First-principles data

| Crystal | System | Method | Remark | Transition-state Ru–C bond length for the bond being broken [Å] | TS C···O distance (bond formation) [Å] | abs(ν_imag) at the TS, rigid slab [1/cm] | Q_ads^TS (Bader, net) [e] | ZPVE correction to the forward barrier height [eV] |
|---|---|---|---|---|---|---|---|---|
| reaction Ru(PhEt)(chd)* + O* → Ru(PhEt)* + cyclo[CH(O)CH2CH2CHCHCH]* on Ru(10-15) | PhEt: ethylbenzene, chd: 1,3-cyclohexadiene | rev-vdW-DF2 | the barrier may be far too high, as the path may not begin at the reactant's lowest pose; the path may not begin at the reactant's pose; DFT didn't follow the whole path | 2.19 | 2.70 | 283 | -1.26 | -0.07 |